Computed values

MACE-MPA-0 (machine-learned potential) predicts that LuCu2InO4 in P-3m1 has a lowest zone-centre optic mode frequency (negative when imaginary) of 33.17 cm^-1.
DFT (LDA) gives TaMoS3Se in #156 a volume of 18 A^3/atom.